{"formula": "Bi2GeO5", "sg": "Cmc2_1, No. 36", "xc": "mBJ", "median energy of the optical transitions [eV]": 7.756}
{"formula": "Cu2ZnSiSe4", "sg": "Pmn21", "xc": "BEEF-vdW", "median energy of the optical transitions [eV]": 4.548}
{"formula": "HfZr2S4Se2", "sg": "P-3m1", "xc": "HSE06+BSE", "median energy of the optical transitions [eV]": 3.564}
{"formula": "silver tetracyanoborate (AgBC4N4)", "sg": "P-43m, No. 215", "xc": "PBEsol", "median energy of the optical transitions [eV]": 7.561}